Q: What does r²SCAN give for the (114) surface of Ti2Ta3Mo4 (space group I4/mmm)?
A: The surface energy γ is 2.72 J/m2.

Task: estimate the HSE06 result for stillwellite-type BaBPO₅.
Answer: formation enthalpy -2.81 eV per atom

Task: estimate the r2SCAN+rVV10 result for La3CdO (space group Imma).
Answer: formation enthalpy -1.44 eV per atom

Task: estimate the r²SCAN result for CsAlTe3 (space group P21/c).
Answer: calculated density 4.33 g/cm3, ΔE vs. competing phases 5 meV atom⁻¹ and crystal binding energy relative to isolated atoms 3.03 eV per atom

Task: estimate the DD-RSH-CAM with spin-orbit coupling result for ordered CdTe₀.₅Se₀.₅ (space group I4̄2d).
Answer: computed energy band gap 1.67 eV

Q: What does DD-r2SCANH with spin-orbit coupling give for CaCdHf₂O₆ (space group R3)?
A: The computed energy band gap is 6.39 eV.

Task: estimate the PBEsol result for Ta2VB4 (space group Immm).
Answer: calculated density 11.15 g/cm3, ΔE vs. competing phases 53 meV atom⁻¹ and electronic DOS g(EF) 0.38 per eV per atom

Q: What does r2SCAN+rVV10 give for the (401) face of Sr₇W₄O₁₉ (space group C2/m)?
A: The surface energy γ is 0.94 J/m2.